Q: What does GGA-PBEsol give for kesterite copper zinc tin sulfide (-3% uniaxial strain along [001]) (remark: doubtful: the gap is so narrow that the bands may be crossed or inverted)?
A: The calculated band gap is 0.10 eV.